Simulation summary

HSE06 gives tetragonal LaScAg2F8 (I4/mmm, no. 139) (remark: doubtful: it includes the strain energy of another functional's geometry) a mixing enthalpy with respect to P4/mmm LaAgF4 and P4/mmm ScAgF4 of 14.01 meV/atom.